Calculations on O$_2$Bi$_2$F$_7$ (space group C2/m) with r²SCAN+rVV10 yield a number of 2p electrons per fluorine atom in filled states of 5.6 and a barycentre of the filled part of the F 2p band referenced to the Fermi energy of -3.07 eV. With DFT-r2SCAN, we obtain for intermetallic ZrPdCuAl (space group P$\bar{6}$m2) a number of 4d electrons per zirconium atom in filled states of 3.0, a barycentre of the filled part of the Zr 4d band referenced to the Fermi energy of -2.32 eV, a number of 4d electrons per palladium atom in filled states of 9.2, a barycentre of the filled part of the Pd 4d band referenced to the Fermi energy of -3.90 eV, a number of 3d electrons per copper atom in filled states of 9.7 and a barycentre of the filled part of the Cu 3d band referenced to the Fermi energy of -3.51 eV. Calculations on Pt6Cu5 (space group P1) with DFT-r2SCAN yield a number of 5d electrons per platinum atom in filled states of 9.0, a barycentre of the filled part of the Pt 5d band referenced to the Fermi energy of -3.35 eV, a number of 3d electrons per copper atom in filled states of 9.8 and a barycentre of the filled part of the Cu 3d band referenced to the Fermi energy of -2.39 eV. With DFT-r2SCAN, we obtain for calcium gallium niobium oxide (CaGaNbO$_5$) (space group C2/c) a number of 2p electrons per oxygen atom in filled states of 5.0 and an occupied O 2p band center relative to the valence band maximum of -1.96 eV. Calculations on potassium sodium copper fluoride (KNa$_2$CuF$_6$) (space group P2$_1$/c) with DFT-r2SCAN yield a number of 3p electrons per potassium atom in filled states of 6.0, an occupied K 3p band center relative to the valence band maximum of -10.06 eV, a number of 3d electrons per copper atom in filled states of 8.7, an occupied Cu 3d band center relative to the valence band maximum of -3.06 eV, a number of 2p electrons per fluorine atom in filled states of 5.7 and an occupied F 2p band center relative to the valence band maximum of -1.76 eV. With r²SCAN+U, we obtain for cesium actinium neptunium oxide (Cs$_2$AcNp$_2$O$_7$) (space group P2$_1$) a number of 6d electrons per neptunium atom in filled states of 1.5, an occupied Np 6d band center relative to the valence band maximum of -3.94 eV, a number of 5f electrons per neptunium atom in filled states of 3.7, an occupied Np 5f band center relative to the valence band maximum of -1.44 eV, a number of 2p electrons per oxygen atom in filled states of 4.7 and an occupied O 2p band center relative to the valence band maximum of -3.10 eV. With r²SCAN+rVV10, we obtain for C$_{12}$H$_{14}$O$_4$S (space group P2$_1$) a number of 2p electrons per carbon atom in filled states of 2.8, an occupied C 2p band center relative to the valence band maximum of -4.29 eV, a number of 1s electrons per hydrogen atom in filled states of 0.7, an occupied H 1s band center relative to the valence band maximum of -4.89 eV, a number of 2p electrons per oxygen atom in filled states of 4.6 and an occupied O 2p band center relative to the valence band maximum of -3.35 eV. With DFT-r2SCAN, we obtain for RhIrP6 (space group C2/m) a number of 4d electrons per rhodium atom in filled states of 8.0, a barycentre of the filled part of the Rh 4d band referenced to the Fermi energy of -4.55 eV, a number of 5d electrons per iridium atom in filled states of 7.7, a barycentre of the filled part of the Ir 5d band referenced to the Fermi energy of -4.72 eV, a number of 3p electrons per phosphorus atom in filled states of 3.4 and a barycentre of the filled part of the P 3p band referenced to the Fermi energy of -5.43 eV.